Calculated properties

Crystal	Symmetry	Theory	Remark	Result
NiPd₃S₄	P4₂/m	HSE06+SOC	-	intrinsic Seebeck coefficient at 600 K with DOS scattering -619 μV/K; intrinsic Seebeck coefficient at 900 K with DOS scattering -547 μV/K
HfGeTe	P4/nmm	HSE06+SOC	-	intrinsic Seebeck coefficient at 300 K with DOS scattering 7 μV/K; intrinsic Seebeck coefficient at 600 K with DOS scattering 12 μV/K; intrinsic Seebeck coefficient at 900 K with DOS scattering 17 μV/K
C12H2AgBr2N4	P-1	HSE06+SOC	-	intrinsic Seebeck coefficient at 300 K with DOS scattering -125 μV/K
Ag₂CdSnS₄	Pm	HSE06+SOC	-	intrinsic Seebeck coefficient at 300 K with DOS scattering -713 μV/K; intrinsic Seebeck coefficient at 600 K with DOS scattering -361 μV/K; intrinsic Seebeck coefficient at 900 K with DOS scattering -242 μV/K
CaGaGe	P6₃/mmc	r2SCAN+SOC	The undoped crystal's own electrons and holes change the coefficient by 10 μV/K or more up to 10²¹ per cm³ at 300 K, up to 10²¹ at 600 K and up to 10²¹ at 900 K, and the second set's often at heavier doping and lower temperature too. Those values, of which some even have their sign reversed, hang on the overlap, and on giving electrons and holes the same relaxation time. r2SCAN can close a real gap. HSE06 gives these bands no gap	intrinsic Seebeck coefficient at 300 K with DOS scattering -1 μV/K
PbSn₃Te₄	Pm3̄m	r2SCAN+SOC	The undoped crystal's own electrons and holes change the coefficient by 10 μV/K or more up to 10¹⁹ per cm³ at 300 K, up to 10¹⁹ at 600 K and up to 10²⁰ at 900 K, and the second set's often at heavier doping and lower temperature too. Those values hang on the overlap, and on giving electrons and holes the same relaxation time. r2SCAN can close a real gap. HSE06 gives these bands no gap	intrinsic Seebeck coefficient at 300 K with DOS scattering 44 μV/K
Hf₃Ir₅B₂	P4/mbm	r2SCAN+SOC	The undoped crystal's own electrons and holes change the coefficient by 10 μV/K or more up to 10²¹ per cm³ at 300 K, up to 10²¹ at 600 K and up to 10²¹ at 900 K, and the second set's often at heavier doping and lower temperature too. Those values, of which some even have their sign reversed, hang on the overlap, and on giving electrons and holes the same relaxation time. r2SCAN can close a real gap. HSE06 gives these bands no gap	intrinsic Seebeck coefficient at 300 K with DOS scattering 7 μV/K
K₂Pt	Fm3̄m	HSE06+SOC	The holes are so heavy that they may hop rather than move in bands, which the calculation assumes	intrinsic Seebeck coefficient at 900 K with DOS scattering -968 μV/K
Se₂S	P2₁	HSE06+SOC	-	intrinsic Seebeck coefficient at 900 K with DOS scattering 354 μV/K
Mg₂TiIr₅B₂	P4/mbm	r2SCAN+SOC	The undoped crystal's own electrons and holes change the coefficient by 10 μV/K or more up to 10²¹ per cm³ at 300 K, up to 10²¹ at 600 K and up to 10²¹ at 900 K, and the second set's often at heavier doping and lower temperature too. Those values hang on the overlap, and on giving electrons and holes the same relaxation time. r2SCAN can close a real gap	intrinsic Seebeck coefficient at 300 K with DOS scattering -4 μV/K
pyrite-type iron diselenide	-	HSE06+SOC	-	intrinsic Seebeck coefficient at 900 K with DOS scattering -839 μV/K
GaTe	R-3m	HSE06+SOC	-	intrinsic Seebeck coefficient at 300 K with DOS scattering 538 μV/K
Ag₃VSe₂S₂	Cmm2	HSE06+SOC	The electrons are so heavy that they may hop rather than move in bands, which the calculation assumes	intrinsic Seebeck coefficient at 900 K with DOS scattering 874 μV/K
CaPtGe2	Immm	HSE06+SOC	-	intrinsic Seebeck coefficient at 300 K with DOS scattering -6 μV/K; intrinsic Seebeck coefficient at 600 K with DOS scattering -11 μV/K
Ba₂GeP₂	P2₁/c	r2SCAN+SOC	The undoped crystal's own electrons and holes change the coefficient by 10 μV/K or more up to 10¹⁸ per cm³ at 600 K and up to 10¹⁹ at 900 K, and the second set's often at heavier doping and lower temperature too. Those values, of which some even have their sign reversed, hang on the gap, and on giving electrons and holes the same relaxation time. r2SCAN usually makes a gap too narrow. HSE06 gives these bands a gap of 0.94 eV	intrinsic Seebeck coefficient at 300 K with DOS scattering -492 μV/K
Ba₂Mg₂Sb₃	C2/m	HSE06+SOC	-	intrinsic Seebeck coefficient at 300 K with DOS scattering -7 μV/K
CuRhSnS₄	Imma	HSE06+SOC	-	intrinsic Seebeck coefficient at 900 K with DOS scattering -845 μV/K